Calculated properties

Calculations on a film with its surfaces parallel to the (110) planes of Al3Sc2La (~12 Å thick, indexed on the ordered crystal's axes, outermost Al replaced by Ga) with DFT-HSE06 yield a calculated VBM–CBM gap of 0.00 eV.
With HISS, we obtain for the (11-20) surface of CsTlZn2Sb2 (P-3m1) (9.0 Å film) a calculated VBM–CBM gap of 1.19 eV.